1. β-Si3N4(0001) with 6.0 NH2 and 6.0 NH per nm², after adsorbing 2.7 HCl per nm², 1.50 nm² cell: HSE06//r2SCAN+rVV10 HOMO level of the slab relative to vacuum -6.15 eV, CBM of the slab vs. vacuum -1.09 eV
2. bulk ZrF4 crystal (space group C2/c), etch reaction ZrF4(s) + 2 CH3OH(g) → ZrF2(OCH3)2(g) + 2 HF(g): rev-vdW-DF2//r2SCAN+rVV10 (remark: only r2SCAN+rVV10 has a lab check's verdict) net reaction energy per atom removed 2.66 eV
3. elementary step CF2O* + * → CFO* + F* on Rh(211): optB88-vdW//rev-vdW-DF2 (remark: not checked against measurements) surface reaction energy ΔE, each adsorbate in its own cell -1.04 eV
4. TiCl4 adsorbed on bare TiC(100), coverage 0.82 per nm², intact: r2SCAN+rVV10 deformation energy of the substrate 0.57 eV, adsorbate preparation energy 2.80 eV, adsorbate-surface interaction energy relative to the deformed fragments -6.47 eV, non-local van der Waals contribution to the adsorption energy -0.65 eV, change in zero-point energy upon adsorption 0.04 eV, maximum harmonic frequency of the adsorbate 687 cm-1
5. amorphous InGaZnO4 of low density (5.24 g/cm³), O atom (bonded to 1 In, 2 Ga and 1 Zn; 3.64 Å from the defect) at an O vacancy (charge +2; the missing O was bonded to 2 In and 1 Zn; nearest metals In at 2.0 Å, In at 2.1 Å, Zn at 2.3 Å, Ga at 3.1 Å and Zn at 3.2 Å): r2SCAN meta-GGA (remark: such values missed their lab check; a learned potential made the glass; includes a lasting rearrangement of the glass) electric quadrupole coupling constant C_Q of the O-17 nucleus 4.91 MHz, quadrupolar asymmetry parameter η_Q 0.15
6. Si(100)-(2×1) surface made up of H–Si–Si–NH2 dimers with all NH2 groups on one side of the row, band of the Si-N stretch of NH2 bonded to Si (mixed with the motion of the slab's own bonds; one mode per cell) at the reacting site after the step N-H* + MoO2Cl2 → N-MoO2Cl* + HCl, 1.2 nm² supercell: r2SCAN+rVV10 (remark: the product may have lower forms) ⟨d⟩ of the stretching bonds 1.758 Å, Cartesian interatomic force constant along the bond 18.2 eV/Å², proportion of the band due to the named motion 65 %
7. reaction of [Ga(H2O)6]³⁺ with C2H3N3 in water to yield [Ga(C2H3N3)(H2O)5]³⁺ and H2O, ligand, in any protonation state: 1,2,3-triazole: DLPNO-CCSD(T)/CBS//B3LYP-D4 plus ωB97M-V/SMD solvation with no outer waters (remark: the same calculation in ωB97M-V/SMD missed its lab check; the method's mean absolute error on like measurements is 9.5 log units) base-10 logarithm of the binding constant K at 25 °C 1.9
8. wurtzite AlN alloyed with Zn at 4.17% of the metal sites and O at 4.17% of the non-metal sites, zero stress, one Al46Zn2N46O2 special quasirandom structure (SQS): GGA-PBEsol (remark: the same calculation in r2SCAN+rVV10 missed its lab check) kt2 (electromechanical coupling) 7.4 %
9. silicon oxidation by aqueous H2O2 in the cluster approximation (Si-Si bond of SiH2(OH)-SiH2SiH3), microsolvated by 3 additional H2O, c(etchant) = 1 mol/L, oxidation in multiple steps: ωB97M-V/SMD//B3LYP-D4 (remark: this method missed its lab check) overall free-energy barrier ΔG‡ (25 °C, largest climb from the reactants or any earlier minimum) 107.3 kJ/mol, common logarithm of the transition-state theory (TST) rate per bond per second in 1 molar etchant at 25 °C -6.0, log10 of the dilute-limit bimolecular TST rate constant per bond in M⁻¹ s⁻¹ at 25 °C -6.0
10. hydroxylated monoclinic HfO2(-111), with 2.3 terminal OH and 2.3 bridging OH per nm², C atom (in C8H20HfN2; bonded to 2 H, N and C; one of 4 alike) of the adsorbed product of the step O-H* + O-Hf(NEt2)3* → (O)2Hf(NEt2)2* + HNEt2 (earlier: Hf(NEt2)4 binds at O-H and loses NEt2 as HNEt2), coverage 0.76 per nm²: PBEsol ΔSCF on r2SCAN+rVV10 geometries (remark: not checked against measurements; the product may have lower forms) core-level C 1s binding-energy shift (relative to C bonded to 2 H, N and C in gaseous Hf(NEt2)4) -0.52 eV
11. gaseous triisopropylgallium (Ga(iPr)3), Ga atom (bonded to 3 C), gas phase, single molecule: HSE06 ΔSCF on r2SCAN+rVV10 geometries (remark: its lab check passed, but lacked some of these elements) Ga 2p3/2 CLS (ref. Ga bound to 3 C in GaMe3 gas) -0.63 eV
12. one Pt atom on free-standing monolayer 1H-MoSe2 with two neighbouring empty Se columns, where it lands: r2SCAN+rVV10 Bader charge on the Pt atom -0.49 e, site-projected moment of Pt (Hirshfeld scheme) 0.00 μB, total spin moment M_tot 0 μB, r_min(Pt–Mo) 2.42 Å, r_min(Pt–Se) 2.57 Å
13. C dangling bond on a top-layer C_Si antisite back-bonded to three C atoms near the polar-face SiO2/4H-SiC interface (model 4), distance from interface 1 1.1 Å, within 4H-SiC, (0001) Si-face in contact with SiO2: HSE06 hybrid DFT (remark: one site in one model; this method failed its lab check) ε(+1/0) − E_VBM, 4H-SiC 1.48 eV
14. wurtzite GaN alloyed with Zn and Ti at 16.7% and 16.7% of the cation sites, respectively, (0001) film, ε_xx = ε_yy = -2%, single SQS cell (Ga32Zn8Ti8N48): r2SCAN+rVV10 mean Born effective charge of N, ⊥ c -2.73 e, Z*_33(N), mean, with axis 3 along c -2.89 e
15. the aqueous cleavage of the Sc-O bond of Sc(OH)2(H2O)-OSc(OH)2(H2O) (a cluster model of Sc2O3) by HF, 3 further explicit waters, etchant at 1 mol/L, an alternative to the lowest path found, a path on which the metal first binds the new group: LC-ωPBE-D3(BJ)/SMD//B3LYP-D4 (remark: this method missed its lab check; the metal has fewer neighbors than in many solids, so may react far more easily than its film; the metal may hold too few waters; ωB97M-V's barriers on metals are below measured ones; forms with a further bridge, which can be much lower, were left out) overall free-energy barrier ΔG‡ (25 °C, largest climb from the reactants or any earlier minimum) 51.7 kJ/mol
16. In-Ga-O in the amorphous phase (In:Ga at. ratio 3:1), O atom (bonded to 4 In; 2.58 Å from the defect) at an O vacancy holding one H (charge -1; as H on metal; the missing O was bonded to 2 In and 1 Ga; nearest metals In at 2.0 Å, In at 2.0 Å, In at 3.4 Å, In at 3.4 Å and In at 3.5 Å): LAK on r2SCAN geometries (remark: such values missed their lab check; a learned potential made the glass; metals trap two of the electrons, and in HSE06 such forms are almost never as stable as charge +1) electric quadrupole coupling constant C_Q of the O-17 nucleus -1.76 MHz
17. gas-phase diatomic ZnCl dissociating to Zn + Cl: CCSD(T)//ωB97X-D3(BJ) (remark: not checked against measurements) BDE at 0 K 2.11 eV
18. Al monomer on monolayer WS2, no chemical reaction with the support: GGA-PBEsol (remark: the same calculation in r2SCAN+rVV10 missed its lab check) E_b = E_slab + E_atom − E_slab+atom 1.32 eV
19. Co(CH2CHCH2)* → Co(CH2CHCH)* + H* on Co/Si-terminated CoSi(100): rev-vdW-DF2 (remark: this method missed its lab check) E_a from the adsorbed reactant 0.69 eV
20. one Sb atom on free-standing graphene with a divacancy whose 4 rim atoms are replaced by O: r2SCAN+rVV10 (remark: not checked against measurements; assumes that the spin changes freely) ΔE‡ for passage through the sheet, relative to the landing site 1.70 eV
21. clean Ge(001) 2×1, reaction C (adatom) + Ge (top layer) → C (top layer) + Ge (adatom) (an adatom's exchange into the top layer), surface cell area 2.56 nm²: RPBE//r2SCAN+rVV10 (remark: not checked against measurements) net energy change on reaction, ΔE -0.97 eV
22. Sc3P2 (space group Pnma), lattice constants ordered as b < a < c: r2SCAN meta-GGA a-axis lattice constant 6.949 Å, unit cell dimension b 3.772 Å, length of lattice vector c 14.419 Å
23. hydrogenated a-SiCN containing 39 atom % H (Si36N22C28H54 supercell), reaction Si-N + CH3OH → Si-OCH3 + H-N of one molecule with one Si-N bond, one representative bond of length 1.76 Å between the attacked Si (bound to 4 N) and the departing N (bound to 1 H and 2 Si, at 112° and 113° to the bond): r2SCAN+rVV10 (remark: not checked against measurements; the glass is a bond-switching model) energy of the molecular precursor state relative to the gas-phase molecule plus the empty glass -0.67 eV
24. Ti2N (space group P42/mnm), W diffusion by exchange with a vacancy, occupying the Ti lattice site, associated with a missing Ti atom: RPBE on r2SCAN geometries (remark: the same calculation in r2SCAN missed its lab check) Q at fixed vacancy concentration 3.17 eV